With r2SCAN, we obtain for a Ni₂PdSn₄(001) slab in C2/m (10.1 Å thick) a surface energy of 1.03 J/m2.
With optB88-vdW, we obtain for a Ni₃Pt₂(110) slab in I4/mmm (7.6 Å thick) a calculated band gap of 0.00 eV.
Calculations on a Co₃La₃Sb(0001) slab in P6₃/m (10.6 Å thick) with PBEsol yield a work function of 3.01 eV.
With MS-B86bl, we obtain for a neutral Pt-on-vanadium antisite defect in Pt₃V₂ in I4/mmm (25-site supercell, μ_Pt at the Pt-rich limit) (remark: doubtful: it includes the strain energy of another functional's geometry) a formation energy of -0.53 eV.
Calculations on a slab cut parallel to the (110) plane of AuCuMgY (slab thickness of about 7 Å) with optB88-vdW yield a work function of 3.58 eV.
Calculations on alpha-bismuth sesquioxide with r2SCAN yield a hole mass (harmonic mean over directions) of 1.197 m_e.
With HSE06, we obtain for Ta at the W position in CrMo₂W in P4mm (1 in every 8 substituted) a substitution energy of -0.54 eV.
With HSE06, we obtain for the neutral Al vacancy (10-fold site) in AgAl₃Ga₄ in P1̄ (periodic cell with 32 atoms) a density of states within about 0.4 eV of the Fermi level of 0.329 states/eV per atom.